AgF₃ (space group P6₃22, #182) (on the lattice of CuF3) was studied in HSE06, where its theoretical band gap equals 0.00 eV.
wurtzite BP was studied in LDA, where its theoretical band gap equals 0.91 eV. When BP (phase not stated) is measured, the band gap is 2.1 eV (indirect, approximate).